Relaxed structures from a DFT study of the aqueous equilibrium [Ru(C2H8N2)(H2O)4]²⁺ ⇌ [Ru(C2H8N2)(OH)(H2O)3]⁺ + H⁺; ligand, in any protonation state: ethylenediamine

They can include metastable forms and fragments. Learned potentials proposed many of the starting structures.

A dissolved species (2 C, 15 H, 2 N, 4 O and 1 Ru atoms, charge +1, singlet), relaxed in B3LYP-D4 in a continuum of water:
24
pbc="F F F"
Ru 0.283 0.683 0.031
N -0.43 -0.739 1.398
C -1.038 -1.871 0.651
C -0.173 -2.158 -0.563
N 0.004 -0.893 -1.324
H -1.104 -0.381 2.081
H 0.359 -1.089 1.953
H -1.137 -2.768 1.283
H -2.046 -1.563 0.334
H -0.621 -2.948 -1.187
H 0.824 -2.5 -0.244
H -0.833 -0.724 -1.892
H 0.771 -1.005 -1.992
O 2.261 0.172 0.418
O 1.121 2.122 -1.421
O -1.793 1.342 -0.407
O 0.545 2.273 1.55
H 2.405 -0.775 0.278
H 0.803 2.013 -2.331
H 2.08 1.968 -1.472
H -1.857 2.281 -0.641
H -2.406 1.233 0.337
H 1.401 2.165 1.997
H 0.581 3.163 1.164

A dissolved species (2 C, 15 H, 2 N, 4 O and 1 Ru atoms, charge +1, singlet), relaxed in B3LYP-D4 in a continuum of water:
24
pbc="F F F"
Ru 0.002 0.699 0.034
N 0.936 -0.798 -1.102
C 0.893 -2.076 -0.344
C -0.465 -2.191 0.324
N -0.701 -0.955 1.115
H 0.447 -0.92 -1.994
H 1.906 -0.584 -1.349
H 1.687 -2.04 0.419
H 1.084 -2.942 -0.997
H -0.516 -3.093 0.955
H -1.257 -2.261 -0.437
H -0.184 -1.019 1.999
H -1.688 -0.904 1.381
O 0.854 2.372 -1.136
O -1.006 2.185 1.323
O 1.625 0.929 1.313
O -1.726 0.566 -1.354
H 0.355 3.201 -1.049
H -1.158 3.043 0.893
H -2.566 0.352 -0.917
H 1.738 2.58 -0.787
H 2.064 0.08 1.468
H -1.902 1.391 -1.833
H -0.421 2.385 2.073

A dissolved species (2 C, 15 H, 2 N, 4 O and 1 Ru atoms, charge +1, singlet), relaxed in B3LYP-D4 in a continuum of water:
24
pbc="F F F"
Ru -0.564 0.166 0.325
N -0.1 -1.021 -1.34
C 1.308 -0.767 -1.744
C 2.148 -0.627 -0.487
N 1.521 0.401 0.386
H -0.714 -0.892 -2.149
H -0.201 -2.006 -1.073
H 1.697 -1.572 -2.387
H 1.33 0.171 -2.32
H 3.187 -0.364 -0.738
H 2.159 -1.577 0.067
H 1.924 0.339 1.325
H 1.771 1.333 0.04
O -2.716 -0.359 0.287
O -0.547 2.011 -0.903
O -0.701 -1.595 1.439
O -0.958 1.419 2.096
H -2.492 -1.101 0.898
H -3.295 0.232 0.794
H -0.943 2.775 -0.453
H -1.044 1.928 -1.732
H -0.539 -1.412 2.376
H -1.856 1.299 2.446
H -0.374 1.218 2.846

A dissolved species (2 C, 15 H, 2 N, 4 O and 1 Ru atoms, charge +1, singlet), relaxed in B3LYP-D4 in a continuum of water:
24
pbc="F F F"
Ru 0.506 -0.361 -0.429
N -1.221 0.915 -0.509
C -1.902 0.858 0.809
C -0.846 0.844 1.9
N 0.1 -0.269 1.627
H -1.891 0.679 -1.246
H -0.942 1.882 -0.699
H -2.593 1.705 0.95
H -2.492 -0.071 0.845
H -1.311 0.743 2.893
H -0.274 1.784 1.884
H 0.936 -0.154 2.207
H -0.325 -1.151 1.934
O 2.228 -1.59 -0.336
O 0.868 -0.492 -2.603
O 1.797 1.357 -0.259
O -0.725 -2.129 -0.539
H 2.413 -1.871 0.57
H 1.676 -1.011 -2.752
H 1.742 1.967 -1.013
H -0.174 -2.922 -0.656
H 2.723 1.06 -0.245
H -1.334 -2.135 -1.296
H 1.038 0.36 -3.036

A dissolved species with 12 outer waters (2 C, 39 H, 2 N, 16 O and 1 Ru atoms, charge +1, singlet), relaxed in B3LYP-D4 in a continuum of water:
60
pbc="F F F"
Ru 0.437 -0.197 -0.373
N 1.169 -1.566 -1.795
C 1.115 -2.932 -1.218
C -0.171 -3.072 -0.422
N -0.238 -1.953 0.553
H 0.593 -1.541 -2.642
H 2.127 -1.367 -2.109
H 1.983 -3.056 -0.552
H 1.176 -3.706 -2
H -0.217 -4.05 0.083
H -1.041 -2.99 -1.09
H 0.366 -2.17 1.353
H -1.184 -1.891 0.937
O 1.237 1.588 -1.428
O -0.381 1.165 1.175
O 2.26 -0.325 0.72
O -1.456 -0.023 -1.465
H 0.86 2.402 -1.027
H -0.477 2.068 0.791
H -2.228 -0.403 -0.965
H 2.213 1.614 -1.276
H 2.55 -1.243 0.821
H -1.709 0.904 -1.688
H 0.297 1.239 1.893
O -2.569 -0.029 2.316
H -1.794 0.416 1.893
H -2.185 -0.809 2.787
O -1.437 -2.032 3.842
H -0.801 -1.398 4.265
H -0.885 -2.691 3.395
O -3.46 -1.082 -0.028
H -4.348 -0.762 -0.247
H -3.254 -0.705 0.867
O 3.786 1.012 -0.818
H 4.459 1.522 -0.346
H 3.276 0.452 -0.121
O 0.142 1.742 -3.984
H -0.199 0.835 -4.149
H 0.658 1.655 -3.15
O 0.063 -0.035 4.942
H 0.675 0.274 4.234
H -0.695 0.593 4.91
O -0.441 3.454 -0.288
H -1.085 3.323 -1.027
H -0.439 4.398 -0.075
O -2.288 1.483 4.663
H -2.514 1.038 3.813
H -2.186 2.42 4.436
O -0.949 -0.853 -4.019
H -1.296 -0.649 -3.117
H -1.726 -1.059 -4.559
O -1.9 2.547 -2.368
H -1.243 2.38 -3.094
H -2.722 2.829 -2.796
O 1.672 0.866 2.892
H 2.313 1.572 3.06
H 2.01 0.346 2.07
O 4.053 -0.905 -2.753
H 3.966 -0.478 -3.618
H 4.061 -0.162 -2.104
